{"compound": "Ag2TcO2F4", "space_group": "C2/m", "method": "r2SCAN shifted to the HSE06 gap", "refractive index (589 nm, 37° from c)": 2.03, "refractive index nb at 589 nm": 2.43, "refractive index at 589 nm for light polarized at 45° to a": 4.59}
{"compound": "Ag2ZnCl5", "space_group": "C2/c, monoclinic", "method": "r2SCAN+rVV10", "free-carrier plasma frequency [eV]": 1.10, "vF,rms [×10⁵ m/s]": 1.47, "λ × ρ0 [×10⁻¹⁶ Ω m²]": 76.0, "lowest plasma frequency ωp [eV]": 0.40, "maximum plasma frequency [eV]": 1.77, "resistivity scaling figure of merit ρλ for the best axis [×10⁻¹⁶ Ω m²]": 35.6}
{"compound": "Y2GeTe4", "space_group": "C2/m", "method": "r2SCAN+rVV10", "C46 [GPa]": 5.4}
{"compound": "C24H22Cl6N6O4Zn", "space_group": "C2, monoclinic", "method": "r2SCAN+rVV10", "nitrogen 2p occupation number per atom": 3.4, "centroid of the occupied N 2p PDOS (E_VBM = 0) [eV]": -4.23, "hydrogen 1s occupation number per atom": 0.7, "centroid of the occupied H 1s PDOS (E_VBM = 0) [eV]": -5.42, "chlorine 3p occupation number per atom": 5.3, "centroid of the occupied Cl 3p PDOS (E_VBM = 0) [eV]": -1.93}
{"compound": "PdAgAl2", "space_group": "Fm-3m, cubic", "method": "DFT (r2SCAN)", "imaginary part of the interband dielectric function at 3 eV": 13, "imaginary part of the interband dielectric function at 5 eV": 5.4}
{"compound": "LaRuIn", "space_group": "C2/m, monoclinic", "method": "DFT (r2SCAN)", "unscreened Drude plasma energy [eV]": 2.90, "lowest principal unscreened plasma frequency [eV]": 1.96, "lowest plasmon excitation energy [eV]": 11.41, "absorptance averaged over the solar spectrum in the opaque limit [%]": 47, "visible transmittance T_vis at a film thickness of 10 nm [%]": 27, "energy width ΔE of the hyperbolic window [eV]": 0.00}
{"compound": "La2NbIr3Ge4", "space_group": "P-4m2, tetragonal", "method": "DFT (r2SCAN)", "density of states at the Fermi energy including spin-orbit interaction [per eV per atom]": 0.59}
{"compound": "WFe3Pt12", "space_group": "P4/mmm, tetragonal", "method": "hybrid DFT (HSE06)", "theoretical band-gap energy [eV]": 0.00}
{"compound": "D019 PuGa3", "experiment": "density 9.48 g/cm³ (Ni3Sn type, X-ray)", "method": "DFT (r2SCAN)", "crystal density [g/cm3]": 9.65}
{"compound": "YTi(PO4)2", "space_group": "C2, monoclinic", "method": "r2SCAN+U", "principal component of the electric field gradient at the phosphorus site [×10²¹ V/m²]": 1.12, "EFG asymmetry (P)": 0.86}
{"compound": "Heusler Cu2TiAl", "method": "DFT (r2SCAN)", "free-carrier plasma frequency [eV]": 4.88, "vF,rms [×10⁵ m/s]": 5.53, "λ × ρ0 [×10⁻¹⁶ Ω m²]": 11.5}
{"compound": "Sr4TlSn3", "space_group": "Pmm2, orthorhombic", "method": "DFT (r2SCAN)", "resistivity–mean free path product along the worst axis [×10⁻¹⁶ Ω m²]": 356}
{"compound": "LaAg2SnSe4", "space_group": "P2/m", "method": "r2SCAN+rVV10", "volume-normalized absorption cross section of a small nanosphere in water (400–700 nm) [μm²/μm³]": 8.2, "volume-normalized absorption cross section of a small nanosphere in water (700–1350 nm) [μm²/μm³]": 5.8}
{"compound": "YTeO3(NO3)", "space_group": "Cmce", "method": "r2SCAN+rVV10", "minimum nitrogen–oxygen bond distance d_min [Å]": 1.21, "minimum tellurium–oxygen bond distance d_min [Å]": 1.90, "minimum yttrium–oxygen bond distance d_min [Å]": 2.27}
{"compound": "SrAg2Au", "space_group": "Cmcm, orthorhombic", "method": "DFT (r2SCAN)", "reflectance at 450 nm [%]": 65, "reflectance at 550 nm [%]": 61, "reflectance at 633 nm [%]": 64, "reflectance at 650 nm [%]": 65}
{"compound": "La5ScIn6", "space_group": "Immm, orthorhombic", "method": "DFT (r2SCAN)", "shear modulus of elasticity [GPa]": 20.3, "Young's modulus (Y) [GPa]": 53.9, "Poisson coefficient": 0.33, "crystal density [g/cm3]": 6.73, "bulk modulus of elasticity [GPa]": 52.9, "universal anisotropic index": 5.5}